Simulation summary

At the r²SCAN level, AlTa2TiC2 [P63/mmc] shows a theoretical band gap of 0.00 eV.